Computed values

Formula & Symmetry & Case & Theory & Remark & Result \\
\hline
NbFe4Pd & F-43m & - & r2SCAN & - & N(E) within ~0.2 eV of EF 0.589 states/eV per atom; spin polarisation near the Fermi level -35.76 %; maximum local spin moment 2.635 μB \\
MgSc2Pd3 & P4/mmm & - & PET-OMat-S (machine-learned potential) & - & incompressibility 98 GPa \\
K3RbCu2Sb2 & Pm & - & r2SCAN & - & calculated Eg (direct) 1.363 eV \\
Ag3Pd5Ni2 & Pm & - & LDA & doubtful: it includes the strain energy of another functional's geometry & ΔH_mix relative to Pd4Ni (R-3m) and Ag4Ni (R-3m) -2.820 meV per atom \\
Sc5AgS8 & F-43m & - & LDA & - & E_form -1.90 eV atom⁻¹ \\
NaLaLiInCl6 & R3 & - & HSE06 & - & calculated energy band gap 4.57 eV \\
VIr & Pm-3m & - & PBEsol & - & N(E) within ~0.2 eV of EF 1.576 states/eV per atom; Fermi-surface average of vF 3.036 10⁵ m/s; spin polarisation near the Fermi level 32.17 %; maximum local spin moment 1.113 μB \\
L12 TiPt3 & Pm-3m & - & r2SCAN & - & electron-phonon interaction constant lambda 0.107; electron mean free path at 300 K 46.74 nm \\
Nb2Se3Te & P-6m2 & - & r2SCAN+D3(BJ) & - & c33 43.30 GPa; c44 7.43 GPa; Poisson's ratio νH in the Hill approximation 0.311 \\
Cs3PS3 & R3m & +1.5% uniaxial deformation along [1-100] & PBEsol & - & elastic strain energy 0.304 meV per atom; uniaxial stress σ (positive in tension) 0.192 GPa \\
BaCdCuAs2 & I-4m2 & - & PBEsol & - & lowest zone-centre optic mode frequency (negative when imaginary) 58.28 cm^-1 \\
Sc4HfTiIr6 & C2/m & -0.5% equibiaxial strain in (100) & HSE06 & - & N(E) within ~0.4 eV of EF 0.271 states/eV per atom; elastic strain energy 1.042 meV per atom; average in-plane stress (tensile positive) -1.996 GPa \\
VSb4 & C2/c & - & PET-OMat-S (machine-learned potential) & - & lowest zone-centre optic mode frequency (negative when imaginary) 52.70 cm^-1 \\
WNi2Al & P4/mmm & - & r2SCAN-L & doubtful: it includes the strain energy of another functional's geometry & E_form -0.27 eV atom⁻¹ \\
SnSi3 & P-4m2 & at 2 GPa & PBEsol & without LO-TO splitting & highest phonon wavenumber at q = 0 (without LO–TO splitting) 469 cm^-1 \\
La2PdNiSb2 & P-6m2 & - & LDA & doubtful: it includes the strain energy of another functional's geometry & E_form -0.97 eV atom⁻¹ \\
MgCdSeS & Pmm2 & -0.75% equibiaxial strain in (001) & PBEsol & - & calculated Eg (direct) 1.029 eV \\
NbRuMo2 & F-43m & - & LDA & - & atomic volume 15.1 Å³/atom \\
TiNbSiC & P6_3mc & - & LDA & - & atomic volume 12.9 Å³/atom \\
ZrTi2Ni3Si3 & P3m1 & - & LDA & - & calculated energy band gap 0.76 eV \\
Li2LuO6Br & R-3 & at 8 GPa & PBEsol & - & lowest zone-centre optic mode frequency (negative when imaginary) 143.7 cm^-1; direction-averaged optical dielectric constant 4.539; static refractive index n(0) averaged over directions 2.131; birefringence Δn (ne − no) 0.070 \\
BaAl2S4 & I422 & - & PET-OMat-S (machine-learned potential) & without LO-TO splitting & highest phonon wavenumber at q = 0 (without LO–TO splitting) 498 cm^-1 \\
NiAuBi3 & P2_1/m & - & r2SCAN & - & distance from nickel to the closest atom in its first coordination shell 2.601 Å; longest Ni–neighbour distance in the first coordination sphere 2.865 Å \\
InSnTe3 & P-31m & - & TPSS & doubtful: it includes the strain energy of another functional's geometry & E_form -0.19 eV atom⁻¹ \\
CsPbBr3 & I4/mcm & +1.6% biaxial strain in (110), no Poisson relaxation & revM06 & - & calculated Eg (direct) 4.173 eV \\
SrAlGaB2O7 & R3 & +3% biaxial strain in (0001), no Poisson relaxation & HSE06 & - & calculated energy band gap 5.85 eV \\
Bi2TeS3 & P1 & - & evGW@r2SCAN & - & calculated energy band gap 1.22 eV \\
Rh2InSn3 & Fmm2 & - & PBEsol & - & E_form -0.44 eV atom⁻¹ \\
Sr3AlPO3 & P6_3/mmc & - & PBEsol & - & conduction-band effective mass 0.19 m_0 \\
AlPS4 & I-4 & +1.5% biaxial strain in the (001) plane & B1WC & - & calculated energy band gap 3.56 eV \\
Al3AsSb2 & P3m1 & - & PET-OMAD-S (machine-learned potential) & without LO-TO splitting & highest phonon wavenumber at q = 0 (without LO–TO splitting) 345 cm^-1 \\
Ir3ZnGa2 & P4/mmm & - & PBEsol & - & c33 360.0 GPa; c44 105.6 GPa; Poisson's ratio νH in the Hill approximation 0.320; longitudinal wave velocity of the polycrystalline aggregate 4.878 km/s; transverse wave speed cT in a polycrystalline solid 2.512 km/s; Debye characteristic temperature from elastic data 351.0 K \\